## tetragonal YAg₂Al₂ [I4/mmm, #139]
DFT-r2SCAN results
absorptive part of the interband relative permittivity at 0.5 eV: 29
absorptive part of the interband relative permittivity at 0.75 eV: 24
absorptive part of the interband relative permittivity at 1 eV: 28
absorptive part of the interband relative permittivity at 1.25 eV: 16
absorptive part of the interband relative permittivity at 1.5 eV: 14
absorptive part of the interband relative permittivity at 2 eV: 9.5